Calculations on the etch step (*NH)SiF(CH3)2 + HCl(g) → *NH2 + SiClF(CH3)2(g) (HCl breaking the last Si-N back bond) on α-cristobalite SiO2(101) with 4.9 single silanols per nm² (1.63 nm² cell) with HSE06-D3(BJ)//r2SCAN+rVV10 (remark: not checked against measurements; a proton is already shared or passed in the adsorbed state) yield an initial-state adsorption energy E_ad (negative for binding) of -0.63 eV.